First-principles data

We ran r²SCAN on oxygen vacancy with incorporated hydrogen near the interface between amorphous Al₂O₃ and the amorphous SiO₂ beneath it (1.7 Å into the amorphous SiO2 from interface 1) (remark: one site in one model; not checked against measurements) and found that its H binding energy relative to interstitial H 4.3 Å into a-SiO₂, positive if bound, EF at midgap of a-Al₂O₃ is 1.61 eV and its hydrogen binding energy with respect to interstitial H 4.3 Å into amorphous SiO₂ (positive = bound), Fermi level at the conduction-band minimum of amorphous Al₂O₃ is -0.06 eV.